Computed values

Compound  Case  Functional  Remark  Result
gas-phase ligand-exchange reaction InCl$_{3}$ + SiH(CH$_{3}$)$_{3}$ → InHCl$_{2}$ + SiCl(CH$_{3}$)$_{3}$  -  ωB97M-V//ωB97X-D3(BJ)  not checked against measurements  activation enthalpy at 298 K (from separated reactants, singlet path) 45.2 kJ/mol
gas-phase abstraction Ru(PhEt)(chd) + F → Ru(cyclo[CH2CHCHCHCHCH])(PhEt) + HF  PhEt: ethylbenzene, chd: 1,3-cyclohexadiene  PBE0-D3(BJ)//ωB97X-D3(BJ)  the same calculation in ωB97M-V missed its lab check on activation energies  activation enthalpy at 298 K (from separated reactants, doublet path) -169.4 kJ/mol
gas-phase ligand-exchange reaction SiF$_{4}$ + SiCl$_{4}$ → SiClF$_{3}$ + SiCl$_{3}$F  -  ωB97M-V//ωB97X-D3(BJ)  not checked against measurements  activation enthalpy at 298 K (from separated reactants, singlet path) 166.9 kJ/mol
the gas-phase oxygen transfer WCp2 + N2O → WOCp2 + N2  -  ωB97M-V//ωB97X-D3(BJ)  this method missed its lab check on activation energies; spin-contaminated; strong spin-orbit coupling is left out; a far lower saddle may exist  activation enthalpy at 298 K (from separated reactants, singlet path) 46.7 kJ/mol
gas-phase reaction of HfCl$_{4}$ with (CH$_{3}$)$_{3}$CNH$_{2}$ to form Hf((CH$_{3}$)$_{3}$CNH)Cl$_{3}$ by proton transfer and HCl elimination  -  r²SCAN-D4//ωB97X-D3(BJ)  the same calculation in ωB97M-V missed its lab check on activation energies; the saddle lies below the separated products  activation enthalpy at 298 K (from separated reactants, singlet path) 51.6 kJ/mol
gas-phase protolysis Ru(Me-amd)2(CO)2 + HCOOH → Ru(Me-amd)(HCOO)(CO)2 + HMe-amd  HMe-amd: N,N'-dimethylacetamidine, Me-amd: N,N'-dimethylacetamidinate  ωB97M-V//ωB97X-D3(BJ)  this method missed its lab check on activation energies  activation enthalpy at 298 K (from separated reactants, singlet path) 7.6 kJ/mol
gas-phase proton-transfer reaction Ir(OH)$_{2}$F$_{4}$ + H$_{2}$O → Ir(OH)$_{3}$F$_{3}$ + HF  -  ωB97M-V//ωB97X-D3(BJ)  this method missed its lab check on activation energies; strong spin-orbit coupling is left out  activation enthalpy at 298 K (from separated reactants, quartet path) 130.4 kJ/mol
gas-phase ligand-exchange reaction SiH(OCH$_{3}$)$_{3}$ + BH$_{3}$ → SiH$_{2}$(OCH$_{3}$)$_{2}$ + BH$_{2}$OCH$_{3}$  -  PBE0-D3(BJ)//ωB97X-D3(BJ)  not checked against measurements  activation enthalpy at 298 K (from separated reactants, singlet path) -21.0 kJ/mol
gas-phase proton-transfer reaction GeH(NH$_{2}$)$_{3}$ + NH$_{3}$ → Ge(NH$_{2}$)$_{4}$ + H$_{2}$  -  r²SCAN-D4//ωB97X-D3(BJ)  the same calculation in ωB97M-V missed its lab check on activation energies  activation enthalpy at 298 K (from separated reactants, singlet path) 139.0 kJ/mol
the gas-phase protolysis Ru(acac)2(CO)2 + HI → Ru(acac)I(CO)2 + Hacac  Hacac: acetylacetone (enol), acac: acetylacetonate  r²SCAN-D4//ωB97X-D3(BJ) (ωB97X-V for some structures)  the same calculation in ωB97M-V missed its lab check on activation energies  activation enthalpy at 298 K (from separated reactants, singlet path) 52.6 kJ/mol
gas-phase proton-transfer reaction NbCl$_{5}$ + HBr → NbBrCl$_{4}$ + HCl  -  PW6B95-D3(BJ)//ωB97X-D3(BJ)  the same calculation in ωB97M-V missed its lab check on activation energies  activation enthalpy at 298 K (from separated reactants, singlet path) 15.0 kJ/mol
the gas-phase protolysis SiH(CH3)2(OH) + H2O → SiH(CH3)(OH)2 + CH4  -  ωB97M-V//ωB97X-D3(BJ)  this method missed its lab check on activation energies  activation enthalpy at 298 K (from separated reactants, singlet path) 161.4 kJ/mol